DFT results

[HSE06] Ni2SnSb (Pmmn): density of states within about 0.4 eV of the Fermi level = 0.345 states/eV per atom